Simulation summary

DFT-r2SCAN run on interstitial N at the Σ3 (112)[1-10] symmetric tilt grain boundary in L12 Al3Sc, boundary loaded with 0.61 solute atoms per nm² finished: minimum N-Al internuclear distance = 1.95 angstrom, minimum N-Sc internuclear distance = 2.16 angstrom, change in grain boundary normal expansion with respect to the clean boundary = 0.00 angstrom
DFT-r2SCAN run on cubic IrAl (Pm-3m), one N atom captured by the Ir monovacancy, N coordination: 4 Al + 1 Ir (remark: the real crystal is probably full of vacancies, unlike this ideal one) finished: shortest nitrogen-aluminum distance = 1.94 angstrom, shortest nitrogen-iridium distance = 2.08 angstrom, distance from N to the nearest ideal Ir lattice site (vacant) = 1.20 angstrom
DFT-r2SCAN run on cubic aluminum (Fm-3m), Mn_Al + N_i defect complex, supercell of 108 sites, pair distance 4.33 Å, 1 shared host neighbour, N with 4 neighbouring Al finished: shortest nitrogen-aluminum distance = 1.85 angstrom
DFT-r2SCAN run on AlN (P63mc), (01-12) surface, wurtzite structure, 18.3 Å slab, relaxed in the 1×1 cell, a corrugated cut whose sides interlock by 0.61 Å, with N outermost on both sides, on one of the slab's two faces, for the outermost N atom (remark: may depend on the slab's thickness) finished: shortest N-Al interatomic distance, lower of 2 distinct values = 1.767 angstrom, minimum N–Al separation (largest of its 2 different values) = 1.86 angstrom, atomic magnetic moment (the lower of its 2 distinct values) = 0.02 μB, atomic magnetic moment (the higher of its 2 distinct values) = 0.57 μB
DFT-r2SCAN run on interstitial nitrogen impurity at a Σ5 [001](310) symmetric tilt boundary in RuAl (CsCl structure), boundary loaded with 3.55 solute atoms per nm² finished: minimum N-Al internuclear distance = 1.82 angstrom, minimum N-Ru internuclear distance = 2.12 angstrom, nitrogen solute charge by Bader partitioning = -2.08 e, change in grain boundary normal expansion with respect to the clean boundary = 0.12 angstrom
DFT-r2SCAN run on interstitial N at the Σ5 (210)[001] symmetric tilt grain boundary in CsCl-type NiAl, 2.73 solute atoms per nm² finished: minimum N-Al internuclear distance = 1.87 angstrom, minimum N-Ni internuclear distance = 2.03 angstrom, nitrogen solute charge by Bader partitioning = -2.42 e, change in grain boundary normal expansion with respect to the clean boundary = 0.13 angstrom